Calculated properties

initially clean Al(111) with 3.6 Cl atoms added per nm², recoil ejection of AlCl from the surface, kick along the outward normal to the group fragment of 1 Al and 1 Cl as a whole with ligands that it shared with its neighbours, which has 8 Al-Al and 1 Cl-Al bonds to the surface and whose Al lies 3.55 Å below the highest atom, 0.83 nm² cell at 0 K, one trajectory after a recoil of 4.001 eV by r2SCAN molecular dynamics -> magnetic moment within the fragment of 1 Al and 1 Cl's atomic spheres (at 15.56 fs) 0.00 μB, magnetic moment within the fragment of 1 Al and 1 Cl's atomic spheres (at 31.5 fs) 0.00 μB, magnetic moment within the fragment of 1 Al and 1 Cl's atomic spheres (at 47.99 fs) 0.00 μB, magnetic moment within the fragment of 1 Al and 1 Cl's atomic spheres (at 69.96 fs) 0.00 μB, magnetic moment within the fragment of 1 Al and 1 Cl's atomic spheres (at 93.29 fs) 0.00 μB, magnetic moment within the fragment of 1 Al and 1 Cl's atomic spheres (at 124.46 fs) 0.00 μB